At the WC level, Ta6Mo2W3Co [Immm] (remark: doubtful: it includes the strain energy of another functional's geometry) shows an energy relative to the composition-weighted average of Ta₆Mo₅Co and Ta₆W₅Co in their Immm forms of 5.072 meV atom⁻¹.